DFT results

1. hexagonal GaN, complex of Li on the Ga site and Mn on the Ga site, charge 0, spin 1, about Cs symmetry, nucleus: N with 1 Mn at 1.71 Å, 2 Ga at 2.00 Å and 1 Li at 2.27 Å, 1.71 Å from the atom with the most spin: DD-PBE0 on HSE06 geometries isotropic part of the nitrogen-14 hyperfine tensor -2.68 MHz, ¹⁴N anisotropic hyperfine constant b (A∥ = a + 2b) -1.98 MHz, ¹⁴N nuclear quadrupole coupling constant 1.04 MHz, spin density integrated over the atom's Voronoi cell -0.035 electrons
2. reaction Ni(tmeda)Cl2* → NiCl2* + tmeda* on Al/Ni-terminated NiAl(110) precovered with 5.5 C2H5 per nm², 1.64 nm² cell, tmeda: tetramethylethylenediamine: RPBE//rev-vdW-DF2 (remark: the layer has a lower arrangement that the search missed; the search may have missed a lower arrangement of the layer; any barrier to entering the layer is left out; DFT didn't follow the whole path; may be bound too weakly, as this method favours another spin) saddle-point energy with respect to the gaseous reactant 2.02 eV
3. interstitial H in the GeO2/Ge(111) interface region, 6.2 Å into the Ge from interface 1, bonded to 2 Ge at charge +1, bonded to 1 Ge at charge -1, Fermi level at the VBM of Ge, against H2 molecules: r²SCAN (remark: one site in one model; not checked against measurements) defect formation energy E_f for q = +1 1.34 eV, defect formation energy E_f for q = 0 1.61 eV, defect formation energy E_f for q = -1 1.65 eV
4. Al(Me-amd)Cl2 adsorbed on Al/Cu-terminated η2-CuAl(001) (axes b < c < a), Me-amd: N,N'-dimethylacetamidinate: rev-vdW-DF2 (remark: this method missed its lab check) Ead (negative = bound) -2.06 eV, formation energy w.r.t. Al(s) + CH4(g) + NH3(g) + HCl(g) + H2(g) -1.11 eV